## Y2GaSi2 in P4/mbm, no. 127, point defect Si_Ga (q = 0), 30-atom cell, from the pure elements
DFT-HSE06 results
remark: doubtful: it includes the strain energy of another functional's geometry
defect formation energy: 0.7 eV

## ordered In0.25Ga0.75P0.25As0.75 in R3m, no. 160, point defect As_P (q = 0), 32-atom cell, from the pure elements
DFT (LDA) results
remark: doubtful: it includes the strain energy of another functional's geometry
defect formation energy: -0.1 eV

## Sr3Ta2TiO9 in P-3m1, neutral Ti-on-Sr antisite (site 2 of 2), 45-atom cell, from the pure elements
DFT-HSE06 results
remark: doubtful: it includes the strain energy of another functional's geometry
defect formation energy: 3.3 eV

## H2Cd2O3, point defect V_H (q = 0) in a sheet, 28-atom cell, from the pure elements
DFT-HSE06 results
remark: doubtful: it includes the strain energy of another functional's geometry
defect formation energy: 3.1 eV

## ordered CaIn0.5Ga0.5N in P4mm, no. 99, point defect V_Ga (q = 0), 24-atom cell, from the pure elements
DFT-r2SCAN results
remark: doubtful
defect formation energy: 2.8 eV

## Cu3Zn in C2/m, no. 12, point defect Cu_Zn (q = 0), 32-atom cell, Zn-rich
DFT-PBEsol results
defect formation energy: 0.4 eV

## Mg14YSn in Amm2, no. 38, point defect V_Mg (q = 0) (site 4 of 7), 32-atom cell, from the pure elements
DFT-PBEsol results
defect formation energy: 1.0 eV

## ordered In0.4Ga0.6As0.8Sb0.2 in I-4m2, no. 119, point defect As_In (q = 0), 30-atom cell, from the pure elements
DFT (LDA) results
remark: doubtful: it includes the strain energy of another functional's geometry
defect formation energy: 1.4 eV